Compound	Space group	Case	Method	Remark	In-plane normal stress (along [010], at the highest stress, positive in tension) [GPa]	In-plane normal stress (perpendicular to [010] in the plane, at the highest stress, positive in tension) [GPa]	Shortest Ru-Ru distance (among the unstrained crystal's neighbours, at the highest stress) [Å]	Longest Ru-Ru distance (among the unstrained crystal's neighbours, at the highest stress) [Å]
Ru	#225	isotropic in-plane tensile strain, (100) orientation, out-of-plane lattice spacing optimized	r2SCAN	run without spin, though a magnetic state lies lower at the highest stress; past the first instability in r2SCAN	35.0	35.0	2.71	2.98